Simulation summary

Task: estimate the r²SCAN result for an O vacancy plus added NH near the interface between amorphous HfO2 and the amorphous In2O3 beneath it (5.4 Å into the amorphous HfO2 from interface 1) (remark: one site in one model; the passivant doesn't stay bonded at the defect; includes a wider rearrangement of the stack; an unsure charge correction; its depth differs with its charge; the same calculation in HSE06 missed its lab check).
Answer: thermodynamic transition level ε(+6/+4) relative to the valence band maximum of amorphous In2O3 0.54 eV, thermodynamic transition level ε(+6/0) relative to the valence band maximum of amorphous In2O3 0.62 eV and thermodynamic transition level ε(+4/0) relative to the valence band maximum of amorphous In2O3 0.66 eV